DFT results

NbNi6Ga in No. 187 / DFT-LDA / formation energy: -0.30 eV per atom